Calculated properties

With DFT-r2SCAN, we obtain for rhombohedral Fe3IrSi4 (space group R3) a shear modulus of 111 GPa, a Young's modulus of 281 GPa, a Poisson ratio of 0.26, a density of 8.38 g/cm³, a hydrostatic bulk modulus of 195 GPa and a universal anisotropy index of 0.18.

With DFT-r2SCAN, we obtain for DyNiGe (space group Pnma) a shear modulus of 63.6 GPa, a Young's modulus of 161 GPa, a Poisson ratio of 0.27, a density of 9.31 g/cm³, a hydrostatic bulk modulus of 113 GPa and a universal anisotropy index of 0.22.

Calculations on tetragonal Pt8Ga2As (space group P4/mmm) with DFT-r2SCAN yield a shear modulus of 75.1 GPa, a Young's modulus of 203 GPa, a Poisson ratio of 0.35, a density of 17.3 g/cm³, a hydrostatic bulk modulus of 224 GPa and a universal anisotropy index of 0.31.

Calculations on Sr2Cu3AgAs4 (space group P-4m2) with DFT-r2SCAN yield a shear modulus of 31.5 GPa, a Young's modulus of 83.5 GPa, a Poisson ratio of 0.32, a density of 6.60 g/cm³, a hydrostatic bulk modulus of 79.0 GPa and a universal anisotropy index of 0.37.

Calculations on hexagonal VNiP (space group P-62m) with DFT-r2SCAN yield a shear modulus of 107 GPa, a Young's modulus of 267 GPa, a Poisson ratio of 0.25, a density of 6.64 g/cm³, a hydrostatic bulk modulus of 179 GPa and a universal anisotropy index of 0.11.

With DFT-r2SCAN, we obtain for tetragonal MgFe2Rh3 (space group P4/mmm) a shear modulus of 98.0 GPa, a Young's modulus of 248 GPa, a Poisson ratio of 0.27, a density of 8.86 g/cm³, a hydrostatic bulk modulus of 176 GPa and a universal anisotropy index of 0.10.

Calculations on hexagonal Ba4RhCuZn2 (space group P-6m2) with r2SCAN+rVV10 yield a shear modulus of 5.5 GPa, a Young's modulus of 15.1 GPa, a Poisson ratio of 0.37, a density of 4.82 g/cm³, a hydrostatic bulk modulus of 17.5 GPa and a universal anisotropy index of 3.0.

With DFT-r2SCAN, we obtain for tetragonal TiPd4Zn3 (space group I4/mmm) a shear modulus of 60.9 GPa, a Young's modulus of 163 GPa, a Poisson ratio of 0.33, a density of 9.74 g/cm³, a hydrostatic bulk modulus of 164 GPa and a universal anisotropy index of 1.1.